First-principles data

* Na₂LiCoH₆ (sodium lithium cobalt hydride) (P-3m1, no. 164): MACE-MPA-0 (machine-learned potential) formation energy per atom -0.3 eV/atom